Simulation summary

Crystal; Symmetry; System; Method; Remark; Result
Y2ScAlO6; No. 148; -; PET-OMat-S (machine-learned potential); -; "lowest Γ-point phonon frequency excluding acoustic modes (imaginary reported as negative) 120.3 cm⁻¹; κl,avg (300 K) 3.202 W/mK; lattice thermal conductivity perpendicular to the c axis at 300 K 3.469 W/mK; κL,c(300 K) 2.667 W/mK; average κL at 300 K (isotopically pure) 3.203 W/mK"
Pb3MgGeTe5; R3m; on the lattice of Pb3MgSnTe5; PET-OMat-S (machine-learned potential); -; lowest Γ-point phonon frequency excluding acoustic modes (imaginary reported as negative) -27.50 cm⁻¹
CoCu3; C2/m; -; hybrid DFT (HSE06); -; "average DOS within approximately ±0.4 eV of the Fermi level 0.277 states/eV per atom; spin polarization around the Fermi energy -21.88 %; largest local spin magnetic moment μ_spin 2.162 μB"
Cr2FeIr9; No. 164; -; BLYP; doubtful: it includes the strain energy of another functional's geometry; ΔE_mix vs. Pm-3m FeIr3 and Pm-3m CrIr3 -2.207 meV atom⁻¹
alpha-TiPt; -; -1% isotropic strain within the (001) plane; hybrid DFT (HSE06); -; "average DOS within approximately ±0.2 eV of the Fermi level 0.660 states/eV per atom; Fermi velocity averaged over the Fermi surface 4.527 10⁵ m/s; strain energy per atom 4.388 meV atom⁻¹; mean biaxial stress (tension positive) -4.693 GPa"
Mg6TiO8; No. 225; [001] axis strained by +1.5%, remaining dimensions unchanged; SevenNet-0 (machine-learned potential); without LO-TO splitting; ω_max(Γ) 609 cm⁻¹
SrCu2S2; No. 164; -; hybrid DFT (HSE06); -; cell volume per atom 19 A^3/atom
CsK2RhCl6; No. 148; pressurized to 6 GPa; DFT (r2SCAN); -; lowest Γ-point phonon frequency excluding acoustic modes (imaginary reported as negative) 24.62 cm⁻¹
InSbS2Se; No. 11; -; rVV10; -; cell volume per atom 27 A^3/atom
V3Cu2; No. 139; pressurized to 3 GPa; DFT (r2SCAN); -; lowest Γ-point phonon frequency excluding acoustic modes (imaginary reported as negative) 151.8 cm⁻¹
SnHfSSe3; No. 156; -; sX-LDA; -; computed Eg 0.6 eV
TaVCo6; No. 65; -; SevenNet-0 (machine-learned potential); -; formation energy from the elements -0.2 eV atom⁻¹
cubic Cu3N; -; ε_biax = +2.4% in the (110) plane, all other strains zero; MACE-MPA-0 (machine-learned potential); -; lowest Γ-point phonon frequency excluding acoustic modes (imaginary reported as negative) 88.52 cm⁻¹
InAl7N5AsP2; No. 6; uniaxially strained by +1% along [010]; DFT (PBEsol); -; lowest Γ-point phonon frequency excluding acoustic modes (imaginary reported as negative) 68.56 cm⁻¹
MgZn5S2Te4; P3m1; -; DFT (r2SCAN); without LO-TO splitting; ω_max(Γ) 323 cm⁻¹
ScBiS3; R3c; -; DFT (r2SCAN); -; cell volume per atom 24 A^3/atom